{"compound": "ordered BeSn0.5Si0.5As2", "space_group": "I-4", "method": "vdW-DF-cx", "hole conductivity effective mass (directional harmonic mean) [m₀]": 0.184}
{"compound": "CaBeF4", "space_group": "I41/a", "method": "DFT (PBEsol)", "remark": "doubtful", "hole conductivity effective mass (directional harmonic mean) [m₀]": 5.786}
{"compound": "KTl2TaO4", "space_group": "Cm", "method": "AK13", "hole conductivity effective mass (directional harmonic mean) [m₀]": 1.326}
{"compound": "Ba2SrBr6", "space_group": "P-62m", "method": "DFT (r2SCAN)", "hole conductivity effective mass (directional harmonic mean) [m₀]": 1.077}
{"compound": "Ca4NAsTe", "space_group": "Cmcm", "method": "DFT (r2SCAN)", "hole conductivity effective mass (directional harmonic mean) [m₀]": 0.337}
{"compound": "ordered Zn0.5Cd0.5Br2", "space_group": "P2221", "method": "DFT (PBEsol)", "hole conductivity effective mass (directional harmonic mean) [m₀]": 0.928}
{"compound": "ZrSn2S4Se2", "space_group": "Cm", "method": "MN15-L", "hole conductivity effective mass (directional harmonic mean) [m₀]": 0.463}
{"compound": "Cs2Na3LiAs2", "space_group": "Pm", "method": "SG4", "remark": "doubtful: the gap is so narrow that the bands may be inverted", "hole conductivity effective mass (directional harmonic mean) [m₀]": 0.925}
{"compound": "Ba2TlInBr5Cl", "space_group": "P1", "method": "optB88-vdW", "hole conductivity effective mass (directional harmonic mean) [m₀]": 1.897}
{"compound": "ordered RbMg0.5Cd0.5As", "space_group": "P-4m2", "method": "mBJ", "hole conductivity effective mass (directional harmonic mean) [m₀]": 0.635}
{"compound": "KRhTe2", "space_group": "R-3m", "method": "DFT (r2SCAN)", "remark": "doubtful", "hole conductivity effective mass (directional harmonic mean) [m₀]": 0.645}
{"compound": "ordered Sr0.5Ca0.5O", "space_group": "R-3m", "method": "DFT (r2SCAN)", "hole conductivity effective mass (directional harmonic mean) [m₀]": 0.881}
{"compound": "MgLi2SnSSe3", "space_group": "Cm", "method": "hybrid DFT (HSE06)", "remark": "doubtful", "hole conductivity effective mass (directional harmonic mean) [m₀]": 0.636}
{"compound": "LaAlS2", "space_group": "P21/m", "method": "vdW-DF-C09", "remark": "doubtful", "hole conductivity effective mass (directional harmonic mean) [m₀]": 0.804}
{"compound": "K2AcAlSe4", "space_group": "P2/m", "method": "DFT (r2SCAN)", "hole conductivity effective mass (directional harmonic mean) [m₀]": 0.455}
{"compound": "MnAlSi", "space_group": "I4mm", "method": "DFT (r2SCAN)", "remark": "doubtful", "hole conductivity effective mass (directional harmonic mean) [m₀]": 1.097}
{"compound": "CdZn5S3Se3", "space_group": "P3m1", "method": "PBEsol+U", "hole conductivity effective mass (directional harmonic mean) [m₀]": 0.368}
{"compound": "CSi9", "space_group": "I-4", "method": "DFT (PBEsol)", "hole conductivity effective mass (directional harmonic mean) [m₀]": 0.351, "isotropic shear modulus μ (Hill approximation) [GPa]": 72.17, "Hill-averaged Young's modulus [GPa]": 177.4, "second-order elastic constant C11 [GPa]": 190.3, "second-order elastic constant C12 [GPa]": 60.34}
{"compound": "Ga6P3As2Sb", "space_group": "P-4m2", "method": "DFT (PBEsol)", "hole conductivity effective mass (directional harmonic mean) [m₀]": 0.129, "isotropic shear modulus μ (Hill approximation) [GPa]": 44.54, "Hill-averaged Young's modulus [GPa]": 110.9, "second-order elastic constant C11 [GPa]": 141.1, "second-order elastic constant C12 [GPa]": 25.28}
{"compound": "KCsS", "space_group": "P63/mmc", "method": "DFT (PBEsol)", "hole conductivity effective mass (directional harmonic mean) [m₀]": 1.108}
{"compound": "CsLiSe", "space_group": "P-6m2", "method": "DFT (LDA)", "remark": "doubtful", "hole conductivity effective mass (directional harmonic mean) [m₀]": 1.117}
{"compound": "RbInS2", "space_group": "I-4m2", "method": "DFT (PBEsol)", "hole conductivity effective mass (directional harmonic mean) [m₀]": 1.190, "isotropic shear modulus μ (Hill approximation) [GPa]": 17.38, "Hill-averaged Young's modulus [GPa]": 44.63, "second-order elastic constant C11 [GPa]": 80.58, "second-order elastic constant C12 [GPa]": 7.04}
{"compound": "BaSrBi2S5", "space_group": "Cm", "method": "r²SCAN+D3(BJ)-ATM", "remark": "doubtful", "hole conductivity effective mass (directional harmonic mean) [m₀]": 0.422}
{"compound": "rock-salt CsF", "space_group": "Fm-3m", "system": "ε_biax = +2.25% in the (001) plane", "method": "DFT (PBEsol)", "hole conductivity effective mass (directional harmonic mean) [m₀]": 1.747, "total energy per atom referenced to zero strain [meV/atom]": 3.921, "mean in-plane stress (negative in compression) [GPa]": 1.025}